Simulation summary

## tungsten tetraboride (P6_3/mmc)
r2SCAN meta-GGA results
magnetic moment: 0.00 Bohr magnetons per atom

## calcium magnesium silicide (Pnma), (001) surface
r2SCAN meta-GGA results
surface energy γ: 0.94 J/m²